Computed values

4H-SiC, Mg(Si)-Ga(Si) associate, 4H polytype, charge 0, spin 3/2, on the hexagonal site of Si and the quasi-cubic site of Si, about Cs symmetry, nucleus: Si with 4 C at 1.86 to 1.88 Å, 3.89 Å from the atom with the most spin, mean of 2 alike by DD-PBE0 on HSE06 geometries (remark: the isotropic part lacks core polarization) → isotropic HFCC of ²⁹Si 8.19 MHz, anisotropic HF interaction constant b for ²⁹Si (defined by A∥ = a + 2b) -0.35 MHz